α-WO3 (P4/ncc, no. 130), uniaxial strain ε = -1.5% along [110] | r2SCAN meta-GGA (remark: without LO-TO splitting) | highest zone-center phonon frequency: 1081 cm-1
Al3PAs2 (I-4m2, no. 119), -1% biaxial strain parallel to (001) | M05-2X | theoretical band gap: 4.03 eV
MgSb2F8 (C2/m, no. 12) | vdW-DF2 | volume: 15.0 Å³/atom
ScYO4 (Cm, no. 8), +1% biaxial strain parallel to (010) | MACE-MPA-0 (machine-learned potential) | energy relative to the unstrained cell: 1.516 meV/atom | mean in-plane stress, positive in tension: 2.026 GPa